DFT results

[r2SCAN] Y3Si5 contact to Si(100), with interfacial Mo: interfacial energy = 1.05 J m-2